Computed values

- Y/V co-substituted HfO2 (monoclinic, P21/c) with cation fractions of 9.38% and 9.38%, respectively, fully relaxed, single Hf26Y3V3O64 SQS: r2SCAN+rVV10 crystal density 9.137 g/cc, effective infrared-active mode frequency 313 cm-1
- polar Pca2₁ Hf0.5Zr0.5O2 with anion-site C at 3.12% and charge-compensating O vacancies at 3.12% of the O sites, fully relaxed, single Hf16Zr16C2O60 SQS: r2SCAN+rVV10 crystal density 8.172 g/cc, effective infrared-active mode frequency 301 cm-1
- solid C10H20ClN2Sb (SMILES CC(C)(C)[N]1C=C[N](C(C)(C)C)[Sb]1[Cl]), molecular solid, SG Pbca, 8 f.u./cell: rev-vdW-DF2 (remark: the crystal's bond lengths may be wrong, to judge by measurements) ρ_calc 1.647 g/cc, minimum lattice parameter, min(a, b, c) 10.907 angstrom, median(a, b, c) 11.477 angstrom, largest lattice constant 20.969 angstrom, wavenumber of the softest optical mode at Γ 10 cm-1
- solid phase of V(C5H5)2F, crystal of discrete molecules packed in P2/c, 4 f.u. in the primitive cell: rev-vdW-DF2 ρ_calc 1.588 g/cc, unique-axis cell parameter 6.343 angstrom, wavenumber of the softest optical mode at Γ 19 cm-1
- Mg-doped m-ZrO2 (space group P21/c), 3.12 cat.% Mg, with 1.56% compensating and 3.12% uncompensated vacancies on the O sites, fully relaxed, single Zr31MgO61 SQS: r2SCAN+rVV10 crystal density 5.679 g/cc, effective infrared-active mode frequency 354 cm-1
- Sn-doped t-Hf0.5Zr0.5O2 (P42/nmc, 6.25% Sn on cation sites), polar-phase (111) in-plane lattice, ε_∥ = -2%, this phase in its lowest-energy epitaxial orientation, single quasirandom Hf15Zr15Sn2O64 supercell: r2SCAN+rVV10 (remark: the tetragonal cell is distorted, and is tetragonal only on average) crystal density 8.058 g/cc, effective infrared-active mode frequency 244 cm-1
- solid Fe(C10H14O2)(CO)3 (C10H14O2 has SMILES CC(=O)OC1=CCC(C)(C)C=C1), molecular crystal, space group P21/c, 4 formula units per primitive cell: rev-vdW-DF2 ρ_calc 1.540 g/cc, unique-axis cell parameter 13.979 angstrom
- Lu-doped monoclinic HfO2 (P21/c) with Lu on 6.25% of cation sites and charge-compensating vacancies on 1.56% of O sites, polar-phase (001) in-plane lattice, ε_∥ = -2%, this phase in its lowest-energy epitaxial orientation, single quasirandom Hf30Lu2O63 supercell: r2SCAN+rVV10 crystal density 10.406 g/cc, effective infrared-active mode frequency 362 cm-1
- solid C3H9BF3P (SMILES C[P+](C)(C)[B-](F)(F)F), crystal of discrete molecules packed in P21/m, 2 f.u. in the primitive cell: rev-vdW-DF2 ρ_calc 1.500 g/cc, unique-axis cell parameter 9.088 angstrom, wavenumber of the softest optical mode at Γ 45 cm-1
- tungsten [Im-3m], random substitution of tungsten by copper, c = 6.0/100 per lattice site: DFT-PBEsol crystal density 19.1 g/cc, relative volume difference from the pristine crystal with the same number of sites (uncertain by 0.5 percentage points or more) -1.2 %
- amorphous Ni72Al18N10, melt-quenched, begun with parallel moments: DFT-PBEsol (remark: a learned potential made the glass) volumetric mass density 7.47 g/cc
- titanium disilicide [Fddd], random substitution of titanium by tantalum, c = 6.2/100 per lattice site, or 19% relative to Ti sites only: DFT-PBEsol crystal density 5.14 g/cc, relative volume difference from the pristine crystal with the same number of sites (uncertain by 0.5 percentage points or more) 0.7 %
- Be and Ge co-doped wurtzite GaN (12.5% and 12.5% of cation sites, respectively), fully relaxed, single Ga36Be6Ge6N48 SQS: r2SCAN+rVV10 crystal density 5.880 g/cc, effective polar phonon frequency perpendicular to c 558 cm-1, effective polar phonon frequency along c 532 cm-1
- Cr3Si [Pm-3n], randomly placed Si atoms on Cr sites, 6.2 per 100 lattice sites, or 8% of the Cr sites, begun with parallel moments: DFT-PBEsol crystal density 6.61 g/cc, relative volume difference from the pristine crystal with the same number of sites (uncertain by 0.5 percentage points or more) 0.9 %
- solid Ti2(C8H13O3)2(OiPr)6 (C8H13O3 has SMILES CC([O-])=CC(=O)OC(C)(C)C), hypothetical molecular crystal built by substitution into the Zr analogue's structure, P-1, 2 f.u. per primitive cell: rev-vdW-DF2 ρ_calc 1.218 g/cc
- monoclinic (P21/c) HfO2 with La on 3.12% of the cation sites and P on 3.12% of the cation sites, stress-free, one quasi-random Hf30LaPO64 cell: r2SCAN+rVV10 crystal density 9.716 g/cc, effective infrared-active mode frequency 329 cm-1